Si3Ge (P-4m2) doped with tellurium to 1.9×10²⁰ cm⁻³ (0.521% of the silicon sites), chemically ordered alloy, neutral supercell dopants, site coordinated by 2 Si + 2 Ge, host r2SCAN lattice constants, mm2 site symmetry, SOC neglected; r2SCAN (remark: not checked against measurements; another form is close in energy, and other methods may prefer it); CBM weight on Te: 1.7 %; difference in conduction band edge energy between spin channels (minority minus majority): 0.001 eV